Computed values

Task: estimate the r2SCAN meta-GGA result for V2Mn2Ga (I4mm).
Answer: mean interband ε″ (800–2500 nm) 20

Task: estimate the r2SCAN shifted to the HSE06 gap result for BaZn2F6 (C2/m).
Answer: long-wavelength index of refraction 1.45, electronic contribution to the dielectric constant 2.12, index of refraction n for 589 nm light 1.46, birefringence in the long-wavelength limit 0.012, Δn(589 nm) 0.012 and constringence 90